DFT results

Crystal	Space group	System	Functional	Remark	Result
Rb4HCl3	Cmmm	under an applied pressure of 6 GPa	r2SCAN meta-GGA	-	lattice constant a 8.530 Å; lattice constant b 12.04 Å; lattice constant c 4.259 Å; density 3.410 g/cm³; mean distance to the nearest neighbour 2.934 Å; shortest distance from H to its first shell of neighbours 2.842 Å
Cs2KAuF6	Fm-3m	on the lattice of Cs2KCuF6	r2SCAN meta-GGA	doubtful: a missing or small moment may come from starting with too little spin, or none	lowest optical phonon at the zone centre (negative if imaginary) -234.1 cm⁻¹
GaAl5P6	P-4m2	under an applied pressure of 2 GPa	M08-SO	-	theoretical band gap 4.03 eV
GaAlB2P4	Amm2	-	HISS+SOC	-	electron effective mass 0.40 m_e
NaBaTeF	P4/nmm	-	DFT-LDA	doubtful	hole mass (harmonic mean over directions) 0.690 m_e
Ti2Pd2Ni2InAl	P-4m2	on the lattice of Ti2Pd2Au2InAl	r2SCAN meta-GGA	-	density of states within about 0.2 eV of the Fermi level 0.836 states/eV per atom
RuAsSe	P21/c	-	vdW-DF3-opt1	doubtful: it includes the strain energy of another functional's geometry	formation energy -0.42 eV/atom
CdZn5S5Se	P3m1	-	PBEsol+D3(BJ)	doubtful: it includes the strain energy of another functional's geometry	formation energy -0.77 eV/atom
AlInGaBSb3As	Pm	-	DFT (PBEsol)	-	density of states within about 0.4 eV of the Fermi level 0.109 states/eV per atom; highest zone-centre vibration of the computed cell 516.8 cm⁻¹; energy of mixing from AlInGaBAs4 and AlInGaBSb4 in the Pm structure 46.01 meV/atom
K2TeO4	I-42m	-	r2SCAN+D3(BJ)-ATM	-	lowest optical phonon at the zone centre (negative if imaginary) 62.84 cm⁻¹; mean electronic relative permittivity 2.046; long-wavelength refractive index (mean over directions) 1.430; birefringence (extraordinary less ordinary index) -0.008
Sc2MnAgC	P4/mmm	uniaxial strain ∥ [001]: +1.5%, transverse dimensions constant	HSE06 hybrid DFT	-	density of states within about 0.4 eV of the Fermi level 0.433 states/eV per atom; largest spin moment on one atom 3.671 μB; energy relative to the unstrained cell 2.308 meV/atom; uniaxial stress, positive in tension 2.801 GPa
TaW3Mo4	Pmmm	-	HSE12s	without LO-TO splitting	highest zone-center phonon 278 cm-1
SrCaBiSbO6	R3	-	r2SCAN meta-GGA	doubtful: the cell and its end members may not have kept one structure	energy of mixing from Ca2BiSbO6 and Sr2BiSbO6 in the R3 structure 11.74 meV/atom
LuCo2Ge2	I4/mmm	-1.5% uniaxial strain parallel to [001]	SCAN	-	density of states within about 0.2 eV of the Fermi level 0.482 states/eV per atom
AuAlS2	P2/c	+0.75% uniaxial strain parallel to [001]	r2SCAN meta-GGA	without LO-TO splitting	highest zone-center phonon 437 cm-1
ZrAl7	Fm-3m	-	r2SCAN meta-GGA	doubtful	density of states within about 0.2 eV of the Fermi level 0.548 states/eV per atom
PbCd4Se5	I-4	-	DFT (PBEsol)	-	lowest optical phonon at the zone centre (negative if imaginary) 39.68 cm⁻¹
Nb4TaW	P2/m	-	optB88-vdW	-	density of states within about 0.4 eV of the Fermi level 1.167 states/eV per atom
GeSiC2	R3m	-0.5% uniaxial strain parallel to [0001]	GFN1-xTB (tight binding)	-	energy relative to the unstrained cell 0.366 meV/atom; uniaxial stress, positive in tension -1.933 GPa
AgHg2Cu3	P-3m1	-	DFT (PBEsol)	-	elastic constant C33 206.9 GPa; elastic constant C44 24.42 GPa; Poisson's ratio (Hill average) 0.401; longitudinal speed of sound in a polycrystal 3.562 km/s; transverse speed of sound in a polycrystal 1.450 km/s; elastic Debye temperature 197.7 K
Nb4Ni	Fmmm	at 12 GPa	r2SCAN meta-GGA	-	lattice constant a 3.349 Å; lattice constant b 4.231 Å; lattice constant c 21.91 Å; density 9.206 g/cm³; mean distance to the nearest neighbour 2.603 Å; shortest distance from Ni to its first shell of neighbours 2.540 Å
W2HfSi2C5	P3m1	-	SevenNet-l3i5 (machine-learned potential)	-	lowest optical phonon at the zone centre (negative if imaginary) 32.67 cm⁻¹
Ti4CN3	P-3m1	-	PET-OMat-S (machine-learned potential)	-	elastic constant C44 78.58 GPa; Poisson's ratio (Hill average) 0.288; longitudinal speed of sound in a polycrystal 9.003 km/s; transverse speed of sound in a polycrystal 4.912 km/s; elastic Debye temperature 763.1 K
TaRhCo4	F-43m	-	HSE06 hybrid DFT	doubtful	volume 12.8 Å³/atom